RbFeF4 (Pbcm) | r2SCAN+U | energy to give off F2: 6.16 eV per molecule | mass that the first step gives off as F2: 4.4 %
AgPbF6 (P-1) | r2SCAN meta-GGA | energy to give off F2: 2.16 eV per molecule | mass that the first step gives off as F2: 4.4 %
LaAg3F12 (R3) | r2SCAN meta-GGA | energy to give off F2: 1.06 eV per molecule | mass that the first step gives off as F2: 2.8 %
CsFeF6 (R-3), species: F2, start: crystal | r2SCAN meta-GGA | energy to give off F2: 2.21 eV per molecule | mass that the first step gives off as F2: 6.3 %
BaCr2F12 (R-3) | r2SCAN+U | energy to give off F2: 0.74 eV per molecule | mass that the first step gives off as F2: 4.0 %
AcNiF7 (P2_1) | r2SCAN meta-GGA | energy to give off F2: 1.22 eV per molecule | mass that the first step gives off as F2: 4.5 %
RaAgF6 (P-1), species: F2 | r2SCAN meta-GGA | energy to give off F2: 1.07 eV per molecule | mass that the first step gives off as F2: 4.2 %
PbSiF6 (R-3m) | r2SCAN meta-GGA | energy to give off F2: 8.33 eV per molecule | mass that the first step gives off as F2: 10.9 %